Simulation summary

1. TiN(100) (clean surface), reaction Mo(PhEt)2 → C16H19Mo* + H* (by C-H scission, on the surface's metal atoms; Mo(PhEt)2 = bis(ethylbenzene)molybdenum) at a full inhibitor layer of trimethoxy(propyl)silane (bound by Si(nPr)(OMe)3 → SiC5H13O2* + CH3O*; 1.7 per nm²), 1.78 nm² supercell: r2SCAN+rVV10 (remark: an unconfirmed saddle) Bader atomic charge of the C atom taking part in the reaction, at the transition state -0.27 e, Bader atomic charge of the H atom taking part in the reaction, at the transition state -0.23 e
2. clean (0001) surface of ruthenium, reaction HfCp(NMe2)3 → C11H22HfN3* + H* (by C-H scission; HfCp(NMe2)3 = (cyclopentadienyl)tris(dimethylamido)hafnium) at a full inhibitor layer of bis(dimethylamino)dimethylsilane (bound by SiMe2(NMe2)2 → SiC6H17N2* + ½ H2; 1.9 per nm²), 1.57 nm² supercell: r2SCAN+rVV10 (remark: an unconfirmed saddle; the inhibitors move aside, over an unknown barrier) Bader atomic charge of the C atom taking part in the reaction, at the transition state 0.27 e, Bader atomic charge of the H atom taking part in the reaction, at the transition state -0.09 e
3. bare Mo(110), reaction Mo(CO)6 → Mo(CO)5* + CO* at a full inhibitor layer of butanoic acid (bound by nPrCOOH → C4H7O* + O* + ½ H2; 3.9 per nm²), 1.54 nm² cell: r2SCAN+rVV10 (remark: an unconfirmed saddle; the inhibitors move aside, over an unknown barrier) Bader atomic charge of the C atom taking part in the reaction, at the transition state 0.52 e
4. α-cristobalite SiO2(101) with 4.9 single silanols per nm², reaction O-Si(OEt)3* + H → O-Si(OEt)2(OCHMe)* + H2 (hydrogen abstraction by a radical; following O-H* + Si(OEt)4 → O-Si(OEt)3* + EtOH; the grafted Si is bonded to one O of the surface), 1.63 nm² cell: r2SCAN+rVV10 (remark: charges from the smooth valence density) effective Bader charge at the TS geometry of the C atom taking part in the reaction 0.43 e
5. bare W(110), reaction Mo(cht)(CO)3 → C10H7MoO3* + H* (by C-H scission; Mo(cht)(CO)3 = tricarbonyl(cycloheptatriene)molybdenum) at a full inhibitor layer of 3-hexyne (bound by hexyne → C6H9* + ½ H2; 3.4 per nm²), 1.48 nm² cell: r2SCAN+rVV10 Bader atomic charge of the C atom taking part in the reaction, at the transition state -0.31 e, Bader atomic charge of the H atom taking part in the reaction, at the transition state -0.16 e
6. amorphous Si3N4 with 4.3 NH2 and 4.3 NH per nm², reaction [CH2O3S]H* + RuO4 → [CH2O3S]ORuO2(OH)* at a full inhibitor layer of methanesulfonic acid (bound by MeSO3H + NH2* → CH3SO3* + NH3; 3.4 per nm²), less one molecule per cell,, 1.16 nm² cell: r2SCAN+rVV10 (remark: an unconfirmed saddle; one patch of a glass that a learned potential made; the slab has a lower form) Bader atomic charge of the C atom taking part in the reaction, at the transition state -0.22 e, Bader atomic charge of the H atom taking part in the reaction, at the transition state 0.47 e
7. clean (111) surface of copper, reaction IiPr → C9H15N2* + H* (by C-H scission; IiPr = 1,3-diisopropylimidazol-2-ylidene), 1.48 nm² supercell: r2SCAN+rVV10 Bader atomic charge of the C atom taking part in the reaction, at the transition state 0.23 e, Bader atomic charge of the H atom taking part in the reaction, at the transition state -0.12 e
8. otherwise H-covered 4H-SiC(000-1) with bilayer steps, reaction SiCl3CH3(g) → SiCl2CH3* + Cl* (dissociative adsorption; SiCl2CH3 goes to the C atom and Cl to the Si atom) at an atom of a step's edge and a top atom bonded to it (bare Si and bare C), 2.62 nm² cell: r2SCAN+rVV10 Bader atomic charge Q(C) of the reacting atom in the transition-state structure -2.77 e, Bader atomic charge Q(Cl) of the reacting atom in the transition-state structure -0.77 e
9. clean (0001) surface of cobalt, reaction Ru(EtCp)2 → C14H17Ru* + H* (by C-H scission; Ru(EtCp)2 = bis(ethylcyclopentadienyl)ruthenium) at a full inhibitor layer of ethanol (bound by EtOH → C2H5O* + ½ H2; 5.4 per nm²), 1.47 nm² supercell: r2SCAN+rVV10 (remark: an unconfirmed saddle; the inhibitors move aside, over an unknown barrier) Bader atomic charge of the C atom taking part in the reaction, at the transition state -0.23 e, Bader atomic charge of the H atom taking part in the reaction, at the transition state -0.24 e
10. diamond(111), with one H on each top C atom, etch step (*C)3CH + H2O(g) → (*C)3C(OH) + H2(g) (H2O replacing H), 0.88 nm² surface cell: r2SCAN+rVV10 q$_{TS}$(C) of the reacting atom (Bader) -0.01 e, q$_{TS}$(O) of the reacting atom (Bader) -1.17 e